Calculated properties

Ag3 In1 Te4 Ti1 [P$\bar{4}$3m, cubic] / r²SCAN+rVV10 shifted to the HSE06 gap / direct absorption at 589 nm 9.1 per μm / efficiency of an ideal solar cell 0.5 μm thick by direct absorption 24.1 %
Ni2 O7 Y2 [Fd$\bar{3}$m, cubic] / r²SCAN+U shifted to the HSE06 gap / direct absorption at 589 nm 7.9 per μm / efficiency of an ideal solar cell 0.5 μm thick by direct absorption 26.1 %
half-Heusler TiNiSn [F$\bar{4}$3m, cubic] / r²SCAN shifted to the HSE06 gap / direct absorption at 589 nm 63 per μm / efficiency of an ideal solar cell 0.5 μm thick by direct absorption 7.3 %
F1 N1 Sr2 [Fd$\bar{3}$m, cubic] / r²SCAN shifted to the HSE06 gap / direct absorption at 589 nm 0.00 per μm / efficiency of an ideal solar cell 0.5 μm thick by direct absorption 11.1 %
P4 Th3 [I$\bar{4}$3d, cubic] / r²SCAN shifted to the HSE06 gap / direct absorption at 589 nm 41 per μm / efficiency of an ideal solar cell 0.5 μm thick by direct absorption 18.6 %
Au3NbTe4 [P-43m] / r²SCAN+rVV10 shifted to the HSE06 gap / direct absorption at 589 nm 24 per μm / efficiency of an ideal solar cell 0.5 μm thick by direct absorption 19.6 %
Bi1 Li2 Na1 [Fm$\bar{3}$m, cubic] / r²SCAN shifted to the HSE06 gap / direct absorption at 589 nm 9.5 per μm / efficiency of an ideal solar cell 0.5 μm thick by direct absorption 20.9 %
S2 Sn1 [Fd$\bar{3}$m, cubic] / r²SCAN shifted to the HSE06 gap / direct absorption at 589 nm 0.00 per μm / efficiency of an ideal solar cell 0.5 μm thick by direct absorption 6.9 %
half-Heusler ScAuPb / r²SCAN shifted to the HSE06 gap / direct absorption at 589 nm 63 per μm / efficiency of an ideal solar cell 0.5 μm thick by direct absorption 1.3 %
Ag3PS4 [P-43n] / r²SCAN shifted to the HSE06 gap / direct absorption at 589 nm 0.22 per μm / efficiency of an ideal solar cell 0.5 μm thick by direct absorption 8.9 %
Cd2 Fe2 O7 [Fd$\bar{3}$m, cubic] / r²SCAN+U shifted to the HSE06 gap / direct absorption at 589 nm 23 per μm / efficiency of an ideal solar cell 0.5 μm thick by direct absorption 28.0 %
Ag3AuS2 [I4132] / r²SCAN shifted to the HSE06 gap / direct absorption at 589 nm 14 per μm / efficiency of an ideal solar cell 0.5 μm thick by direct absorption 26.8 %
K3 Po4 Ta1 [I$\bar{4}$3m, cubic] / r²SCAN+rVV10 shifted to the HSE06 gap / direct absorption at 589 nm 11 per μm / efficiency of an ideal solar cell 0.5 μm thick by direct absorption 31.1 %
Br6 Ga1 Li1 Rb2 [Fm$\bar{3}$m, cubic] / r²SCAN+rVV10 shifted to the HSE06 gap / direct absorption at 589 nm 0.00 per μm / efficiency of an ideal solar cell 0.5 μm thick by direct absorption 4.1 %